Computed values

aqueous cleavage of the Si-Ge bond of Si(OH)2-Ge on an edge of a ten-atom cage cut from silicon and capped with H, as on a (100) face, with Si elsewhere (a cluster model of SiGe) by HF, associative pathway, 3 additional explicit waters, etchant concentration 1 mol/L
functional: ωB97M-V/SMD//B3LYP-D4
remark: this method missed its lab check
Gibbs energy of the reactant complex relative to the separated reactants (25 °C): 17.4 kJ/mol
Gibbs energy of the first transition state relative to the separated reactants (Si-F forms and H transfer, 25 °C): 52.4 kJ/mol
Gibbs energy of the first intermediate relative to the separated reactants (adduct, 25 °C): 45.1 kJ/mol
Gibbs energy of the second intermediate relative to the separated reactants (with the bond broken and a new group on the center, 25 °C): 26.5 kJ/mol
Gibbs energy of the third transition state relative to the separated reactants (2 H transfers, 25 °C): 40.2 kJ/mol
Gibbs energy of the product complex relative to the separated reactants (25 °C): -77.5 kJ/mol

aqueous cleavage of the Si-Si bond of SiF3-SiH2PH2 (a cluster model of phosphorus-doped silicon) by HF, associative pathway, 3 additional explicit waters, etchant concentration 1 mol/L
functional: LC-ωPBE-D3(BJ)/SMD//B3LYP-D4
remark: this method missed its lab check
Gibbs energy of the reactant complex relative to the separated reactants (25 °C): 31.5 kJ/mol
Gibbs energy of the first transition state relative to the separated reactants (Si-F forms, Si-O forms and H transfer, 25 °C): 51.9 kJ/mol
Gibbs energy of the intermediate relative to the separated reactants (adduct, 25 °C): 34.3 kJ/mol
Gibbs energy of the second transition state relative to the separated reactants (Si-Si breaks and H transfer, 25 °C): 120.1 kJ/mol
Gibbs energy of the product complex relative to the separated reactants (25 °C): -89.3 kJ/mol

aqueous cleavage of the Zn-O bond of Zn(OH)(H2O)2-OGa(OH)2(H2O) (a cluster model of an oxide of In, Ga, Zn or Sn, such as IGZO or ITO) by H2O2 (keeping its O-O bond), 3 additional explicit water molecules, 1 M etchant, pathway in which the metal first binds the incoming group
functional: LC-ωPBE-D3(BJ)/SMD//B3LYP-D4
remark: this method missed its lab check; includes the metal's uptake of water; the metal may hold too few waters; forms with a further bridge, which can be much lower, were left out
Gibbs energy of the reactant complex relative to the separated reactants (25 °C): 1.3 kJ/mol
Gibbs energy of the product complex relative to the separated reactants (25 °C): 14.0 kJ/mol

OH⁻-mediated Si–Si scission of SiF$_{3}$-SiF$_{3}$ (a cluster representing silicon) in aqueous medium, associative pathway, 3 additional explicit waters, etchant concentration 1 mol/L
functional: r²SCAN-D4/SMD//B3LYP-D4
remark: this method missed its lab check
Gibbs energy of the reactant complex relative to the separated reactants (25 °C): 33.4 kJ/mol
Gibbs energy of the first transition state relative to the separated reactants (Si-O forms and H transfer, 25 °C): 36.6 kJ/mol
Gibbs energy of the first intermediate relative to the separated reactants (adduct, 25 °C): -110.6 kJ/mol
Gibbs energy of the second transition state relative to the separated reactants (Si-Si breaks, 25 °C): -61.6 kJ/mol
Gibbs energy of the second intermediate relative to the separated reactants (with the bond broken and a new group on the center, 25 °C): -76.7 kJ/mol
Gibbs energy of the third intermediate relative to the separated reactants (with the bond broken and a new group on the center, 25 °C): -75.1 kJ/mol

Zn–S bond cleavage in Zn(OH)(H$_{2}$O)$_{2}$-SH (a cluster model of ZnS) by HBr in aqueous solution, with 3 extra waters treated explicitly, 1 mol L⁻¹ preassembled etchant, direct pathway involving no adduct
functional: ωB97M-V/SMD//B3LYP-D4
remark: this method missed its lab check; includes the metal's uptake of water; the metal may hold too few waters
Gibbs energy of the reactant complex relative to the separated reactants (25 °C): -59.4 kJ/mol
Gibbs energy of the transition state relative to the separated reactants (Zn-Br forms and Zn-S breaks, 25 °C): -18.0 kJ/mol
Gibbs energy of the product complex relative to the separated reactants (25 °C): -26.4 kJ/mol

Si(OH)F$_{2}$–CH$_{3}$ + H$_{3}$PO$_{4}$ (aqueous Si–C cleavage, low-k organosilicate cluster model), associative pathway, 3 additional explicit waters, etchant concentration 1 mol/L
functional: ωB97M-V/SMD//B3LYP-D4
remark: this method missed its lab check
Gibbs energy of the reactant complex relative to the separated reactants (25 °C): 21.4 kJ/mol
Gibbs energy of the first transition state relative to the separated reactants (Si-O forms, 25 °C): 44.8 kJ/mol
Gibbs energy of the intermediate relative to the separated reactants (adduct, 25 °C): 40.7 kJ/mol
Gibbs energy of the second transition state relative to the separated reactants (Si-C breaks and 2 H transfers, 25 °C): 166.0 kJ/mol
Gibbs energy of the product complex relative to the separated reactants (25 °C): -48.0 kJ/mol

the aqueous oxidation of the Si-Si bond of SiH(OSiH3)2-SiH3 (a cluster model of silicon's native oxide) by H2O2 with HCl, 3 further explicit waters, etchant at 1 mol/L, its parts already together, one-step oxidation
functional: LC-ωPBE-D3(BJ)/SMD//B3LYP-D4
remark: this method missed its lab check
Gibbs energy of the reactant complex relative to the separated reactants (25 °C): 40.2 kJ/mol
Gibbs energy of the transition state relative to the separated reactants (2 Si-O bonds form, Si-Si breaks, O-O breaks and 3 H transfers, 25 °C): 131.2 kJ/mol
Gibbs energy of the product complex relative to the separated reactants (25 °C): -514.3 kJ/mol

solution-phase oxidation by HO$_{2}$⁻ of the Si–Si linkage in SiF$_{3}$–SiH$_{2}$OH (a cluster mimicking silicon, with water as solvent), microsolvated by 3 additional H2O, c(etchant) = 1 mol/L, oxidation in multiple steps
functional: r²SCAN-D4/SMD//B3LYP-D4
remark: this method missed its lab check
Gibbs energy of the reactant complex relative to the separated reactants (25 °C): -27.6 kJ/mol
Gibbs energy of the first transition state relative to the separated reactants (Si-O forms and 3 H transfers, 25 °C): -24.3 kJ/mol
Gibbs energy of the intermediate relative to the separated reactants (adduct, 25 °C): -65.0 kJ/mol
Gibbs energy of the second transition state relative to the separated reactants (Si-O forms, Si-Si breaks, O-O breaks and 3 H transfers, 25 °C): -71.8 kJ/mol
Gibbs energy of the product complex relative to the separated reactants (25 °C): -640.5 kJ/mol